Simulation summary

With DFT (r2SCAN), we obtain for an In atom (bonded to 6 O; 3.78 Å from the defect) at an O vacancy (charge +2; the missing O was bonded to 2 In and 2 Ga; nearest metals In at 2.2 Å, Ga at 2.4 Å, In at 2.5 Å, Ga at 2.6 Å and Ga at 3.4 Å) in indium gallium oxide (amorphous, 3 In per 1 Ga) (remark: such values missed their lab check, which had only other elements; a learned potential made the glass; includes a lasting rearrangement of the glass) a QCC C_Q for In-115 of 167 MHz and a quadrupolar asymmetry parameter ηQ of 0.61.
Calculations on the cleavage of the germanium–hydrogen bond by aqueous F⁻ in germanium modeled as a Ge(GeH₃)₂F–H cluster (3 further explicit waters, etchant at 1 mol/L, associative path) with ωB97M-V/SMD//B3LYP-D4 (remark: this method missed its lab check; a structure keeps a stray imaginary mode) yield an Eel(product complex) − Eel(separated reactants) of -42.5 kJ mol⁻¹.
Calculations on gaseous HfCp(NMe2)2 (name: (cyclopentadienyl)bis(dimethylamido)hafnium) with ωB97M-V//ωB97X-D3(BJ) yield a Hf 5d component of the MO emptied upon vertical ionization of 64 %, a Hf 6s component of the MO emptied upon vertical ionization of 24 %, a C 2p component of the MO emptied upon vertical ionization of 6 %, a weight of the vertical-ionisation hole orbital outside the span of the occupied free-atom shells of 4 % and an RMS radius of the orbital vacated by vertical ionization of 1.8 Å.
Calculations on interstitial As in BN in F-43m (charge +3) with hybrid DFT (HSE06) yield a minimum principal value of the onsite force-constant tensor Φii of the arsenic atom of 46.2 eV/Å², a middle eigenvalue of the on-site force-constant matrix of As of 53.4 eV/Å² and an on-site force constant of As along the stiffest direction of 53.4 eV/Å².